DFT results

Sr2PN3 [Cmcm] by r2SCAN => calculated density 4.55 g/cc, decomposition energy (negative if stable) 96 meV per atom, cohesive energy per atom 4.67 eV atom⁻¹
(110)-oriented Zr2Au surface [I4/mmm] by r2SCAN+rVV10 => E_surf 2.1 J m-2